Calculated properties

* O at the Σ75 (3 4̄ 0)/(2 1̄1 10) 52.2° asymmetric GB in CsCl-type RuAl, lowest-energy configuration from the search, coverage 3.0 nm⁻²: PBEsol (remark: not checked against measurements) mean segregation energy per solute atom (segregated state minus most stable site in bulk RuAl) -1.64 eV